Computed values

Formula  Space group  Method  Remark  Result
Ba3OS2  P-3m1  r²SCAN+rVV10  -  enthalpy of formation -2.50 eV per atom
NpAuFrSe3  Cmcm  r²SCAN+rVV10  -  hole effective mass along the a axis 0.50 m₀; hole effective mass along c 1.5 m₀; hole effective mass along the b axis 18 m₀
CuAu4Sn  Pmmm  DFT (r2SCAN)  -  avg. Bader vol. (Cu) 11.0 Å³; avg. Bader vol. (Au) 19.2 Å³; avg. Bader vol. (Sn) 19.4 Å³
Ca2MnB10  Pbam  DFT (r2SCAN)  -  average Bader charge of Ca 1.51 e; average Bader charge of Mn 0.74 e; average Bader charge of B -0.38 e
Nb3Mn2Fe  P4/mmm  DFT (r2SCAN)  -  Mn atomic magnetic moment μ(Mn) -0.08 μ_B; Fe atomic magnetic moment μ(Fe) 1.82 μ_B
NpLa2N4  Pbam  DFT (r2SCAN)  -  electron density-of-states effective mass 2.8 m₀; electron effective density of states (Nc) at 300 K 1.2e+20 per cm³; ΔE to next CB (same spin) 0.00 eV; hole effective mass 15 m₀; hole density-of-states effective mass 11 m₀; valence band effective density of states N_v at 300 K 9.2e+20 per cm³
L12 Ir3Nb  -  DFT (r2SCAN)  metallic, and in good metals electrons carry most of the heat  electronic heat conductivity λ_e at 300 K by the Wiedemann–Franz–Lorenz law 94 W m⁻¹ K⁻¹; bulk modulus divided by modulus of rigidity 1.52; speed of longitudinal sound waves 5.82 km s⁻¹; S-wave velocity V_S 3.45 km s⁻¹; average speed of sound 3.82 km s⁻¹; Debye temperature (Θ_D) 463 K; minimum lattice thermal conductivity 1.2 W m⁻¹ K⁻¹
CuNi4Nb  F-43m  DFT (r2SCAN)  -  electronic density of states at the Fermi level N(E_F) 0.50 per eV per atom